Calculated properties

Task: estimate the HISS result for Ag$_{2}$Ga$_{2}$SSe$_{3}$ in #5.
Answer: atomic volume 23.9 Å^3/atom

Task: estimate the DFT-PBEsol result for Ti$_{2}$PtCuIn$_{2}$ in #187.
Answer: ab-plane ρ × λ 24.17 10⁻¹⁶ Ω m², ρλ figure of merit for c-axis transport 5.027 10⁻¹⁶ Ω m², isotropic Poisson ratio (VRH) 0.344, longitudinal wave speed c$_{L}$ in a polycrystal 4.590 km/s, polycrystalline transverse sound velocity 2.236 km/s and Debye characteristic temperature from elastic data 293.0 K

Q: What does DFT-r2SCAN give for MoTlOCl4 in C2 (-0.75% biaxial strain in the (100) plane)?
A: The theoretical E$_{gap}$ is 0.70 eV.

Task: estimate the DFT-PBEsol result for La$_{2}$OTeS in #46.
Answer: atomic volume 24.6 Å^3/atom

Q: What does MACE-MPA-0+D3(BJ) (machine-learned potential) give for monoclinic dicopper tin trisulfide (-1% axial strain in the [001] direction)?
A: The lowest optical phonon frequency at Γ (imaginary shown as negative) is 53.84 1/cm.

Q: What does DFT-PBEsol give for Rh3PtGa2 in P2/m (+3% biaxial strain in the (001) plane)?
A: The lowest optical phonon frequency at Γ (imaginary shown as negative) is 66.07 1/cm.

Q: What does SCAN give for SrRhNi in Imma (remark: doubtful: it includes the strain energy of another functional's geometry)?
A: The ΔE$_{f}$ is -0.14 eV/atom.

Q: What does DFT (LDA) give for Tl$_{3}$In$_{2}$Cl$_{2}$Br$_{3}$ in #8 (ε$_{biax}$ = -2.4% in the (001) plane)?
A: The E$_{strained}$ − E$_{unstrained}$ is 2.606 meV atom⁻¹ and the average in-plane normal stress (+ tensile, − compressive) is -0.538 GPa.

Task: estimate the PBEsol+D3(BJ) result for AuCu$_{5}$Sn$_{2}$ in #139.
Answer: atomic volume 14.1 Å^3/atom

Task: estimate the MS1 result for SrMg2Ti2O7 in Imm2 (at 4 GPa).
Answer: atomic volume 10.9 Å^3/atom

Q: What does DFT-HSE06 give for half-Heusler HfIrAs?
A: The theoretical E$_{gap}$ is 0.24 eV.

Q: What does PBEsol+D3(BJ) give for Sr$_{2}$AuSb in #123?
A: The near-Fermi-level density of states (DOS, window half-width ≈ 0.2 eV) is 0.309 states/eV per atom and the Fermi-surface average of v$_{F}$ is 6.382 10⁵ m/s.

Q: What does PET-OMat-S+D3(BJ) (machine-learned potential) give for MgHg$_{3}$S$_{4}$ in #121?
A: The K$_{0}$ is 57 GPa.

Q: What does DFT-r2SCAN give for CdGeAsSb in #9 (ε$_{biax}$ = +2% in the (100) plane) (remark: without LO-TO splitting)?
A: The highest-frequency Γ mode without LO–TO splitting is 236 1/cm.

Q: What does DFT-PBEsol give for Pb$_{2}$Cd$_{2}$SSe$_{3}$ in #6 (+1.2% shear, axes [001] and [010])?
A: The E$_{strained}$ − E$_{unstrained}$ is 0.260 meV atom⁻¹ and the σ$_{shear}$ is 0.283 GPa.

Task: estimate the PET-OMAD-S (machine-learned potential) result for Ge$_{3}$SnSeTe$_{3}$ in #123.
Answer: atomic volume 26.2 Å^3/atom